Simulation summary

bare Rh(111), reaction Ru(EtCp)2 → C14H17Ru* + H* (by C-H scission; Ru(EtCp)2 = bis(ethylcyclopentadienyl)ruthenium), 0.99 nm² cell
functional: optB88-vdW//r2SCAN+rVV10
remark: r2SCAN+rVV10 missed its lab check on barriers; a higher saddle may lie on the way; crowded by its periodic images; its electronic state is in doubt; r2SCAN+rVV10's magnetism here may be an artefact
transition-state energy (relative to the separated reactants): -1.37 eV

Mo (110), bare, reaction MoF6 → MoF4* + F* + F* at a full inhibitor layer of pyridine (bound by pyridine → C5H4N* + ½ H2; 4.6 per nm²), 1.54 nm² supercell, gas pressure 10 Pa
functional: transition-state theory on rev-vdW-DF2//r2SCAN+rVV10
remark: not checked against measurements; each molecule is taken to wait as the bound ion; from a constrained structure, not a true saddle; the adsorbed precursor is ionized, so this holds only at about one per cell; the inhibitors move aside, over an unknown barrier; the product can fall back, so it assumes a further step that takes 1 s; the top may be a constrained point on the way into the layer; with estimated vibrations
log10 of the net rate per site in s⁻¹, ignoring competing reactions (250 °C): -4.5
log10 of the net rate per site in s⁻¹, ignoring competing reactions (400 °C): -3.7
log10 of the net rate per site in s⁻¹, ignoring competing reactions (550 °C): -3.5

non-crystalline Si₃N₄ with 4.3 surface NH₂ and 4.3 surface NH per square nanometer, reaction Mo(CO)6 → MoC6O6(NH2)* (in which the surface's Si-N bond parts, with what it took from the surface in brackets) at a full inhibitor layer of octylphosphonic acid (bound by OctPO3H2 + NH2* → PC8H18O3* + NH3; 4.3 per nm²), simulation cell cross-section 1.16 nm²
functional: HSE06-D3(BJ)//r2SCAN+rVV10
remark: not checked against measurements; from a constrained structure, not a true saddle; its edge-sharing tetrahedra may be unusually reactive; one patch of a glass that a learned potential made; other bonds change too; the slab has a lower form
transition-state energy (relative to the separated reactants): 7.86 eV
activation barrier (from the adsorbed state): 8.38 eV
shift of the transition-state energy by the inhibitor (inhibited less uninhibited surface, each at its best site): 6.98 eV

bare Cu(111), reaction Ta(NtBu)(NMe2)3 → C10H26N4Ta* + H* (by C-H scission; Ta(NtBu)(NMe2)3 = (tert-butylimido)tris(dimethylamido)tantalum), 1.48 nm² cell, gas at 10 Pa
functional: transition-state theory on r2SCAN+rVV10
remark: this method missed its lab check on sticking probabilities
Arrhenius activation energy of the reaction from the adsorbed state (250 °C): 0.87 eV
log10 of the prefactor of the reaction from the adsorbed state in s⁻¹ (250 °C): 14.1
log10 of the rate constant of the reaction from the adsorbed state in s⁻¹ (250 °C): 5.7
log10 of the reverse rate constant in s⁻¹ (250 °C): 7.0
log10 of the reaction probability per collision (250 °C): 0.0